First-principles data

RbMnCl3 (P4/mbm), magnetic ordering: UUD | HSE | net magnetic moment μ 0.33 μB per atom